Calculated properties

We ran MACE-MPA-0 (machine-learned potential) on SnGe [F-43m] (+0.8% biaxial strain in the (001) plane) and found that its volume is 29 Å³/atom.